Computed values

r2SCAN run on Sn2Au2Pd3 (R-3m) finished: worst-axis ρ0λ = 13.8 ×10⁻¹⁶ Ω m²
r2SCAN run on Sn4Mg3ScSr2 (P-4m2) finished: worst-axis ρ0λ = 207 ×10⁻¹⁶ Ω m²
r2SCAN run on AlAg5Mg2 (Pbam) finished: worst-axis ρ0λ = 11.9 ×10⁻¹⁶ Ω m²
r2SCAN run on Cu3Ba2P4 (Ibam) finished: worst-axis ρ0λ = 39.5 ×10⁻¹⁶ Ω m²
r2SCAN run on Nb5Ge3C (P6_3/mcm) finished: worst-axis ρ0λ = 30.0 ×10⁻¹⁶ Ω m²
r2SCAN run on Ir5Ce (P6/mmm) finished: worst-axis ρ0λ = 11.4 ×10⁻¹⁶ Ω m², spin polarization of the current = -7 %
r2SCAN+rVV10 run on NaHf2Te4 (P2/m) finished: worst-axis ρ0λ = 431 ×10⁻¹⁶ Ω m²
r2SCAN+rVV10 run on Y5Si2Bi2 (Cmce) finished: worst-axis ρ0λ = 71.7 ×10⁻¹⁶ Ω m²
r2SCAN run on PuNiSrS3 (Cmcm) finished: worst-axis ρ0λ = 531 ×10⁻¹⁶ Ω m², spin polarization of the current = 100 %
r2SCAN run on Zn4Cu5 (I4/mmm) finished: worst-axis ρ0λ = 7.29 ×10⁻¹⁶ Ω m²
r2SCAN run on RhMnNb6 (I4/mmm) finished: worst-axis ρ0λ = 27.5 ×10⁻¹⁶ Ω m²
r2SCAN run on Ir5Ni (Cm) finished: worst-axis ρ0λ = 13.2 ×10⁻¹⁶ Ω m²
r2SCAN run on BaPt2In (P63/mmc) finished: worst-axis ρ0λ = 68.8 ×10⁻¹⁶ Ω m²
r2SCAN run on Ag3HfBr2F6 (C2/m) finished: worst-axis ρ0λ = 142 ×10⁻¹⁶ Ω m², spin polarization of the current = -75 %
r2SCAN run on Ca2Ga7Al (P-4m2) finished: worst-axis ρ0λ = 54.8 ×10⁻¹⁶ Ω m²
r2SCAN run on AuScLa (P4/nmm) finished: worst-axis ρ0λ = 18.9 ×10⁻¹⁶ Ω m²